First-principles data

According to r²SCAN+rVV10, the reaction O-TaCl4* + NH3 → O-TaCl3(NH2)* + HCl (co-reactant's ligand exchange; following O-H* + TaCl5 → O-TaCl4* + HCl; the grafted Ta is bonded to one O and one OH of the surface) on hydroxylated α-cristobalite SiO2(101) with 4.9 single silanols per nm² (cell cross-section 1.63 nm² parallel to the surface) has a Bader charge of the reacting O atom at the transition state of -1.38 e, a Bader charge of the reacting Ta atom at the transition state of 2.75 e, a Bader charge of the reacting Cl atom at the transition state of -0.57 e and a Bader charge of the reacting N atom at the transition state of -1.25 e.